Simulation summary

GeHfO8TiZr (space group I-4, No. 82) by SevenNet-l3i5 (machine-learned potential) (remark: doubtful: the cell and its end members may not have kept one structure) => mixing enthalpy with respect to I-4 HfZrGe2O8 and I-4 HfZrTi2O8 -10.64 meV atom⁻¹